* amorphous 1:3:6 indium-gallium-zinc oxide, Zn atom (bonded to 4 O at 1.93 to 2.03 Å), pristine, quenched model 6: r²SCAN with semicore states (remark: such values missed their lab check; a learned potential made the glass) ⁶⁷Zn NQCC (C_Q) 27.5 MHz
* short-circuited Au(001)/KNbO₃(001)/Au(001) capacitor with a tetragonal P4mm film, film of 16 cation planes, NbO₂ (bottom) and KO (top) terminations, fcc Au electrodes coherently strained to the film, sharp interfaces, monodomain, spontaneously switched from P down to P up: r²SCAN+rVV10 (remark: not checked against measurements; sensitive to the k-mesh; a band edge is near the Fermi level in r2SCAN+rVV10, so carriers may spill into the film) electric displacement D at the film center 47.3 μC cm⁻²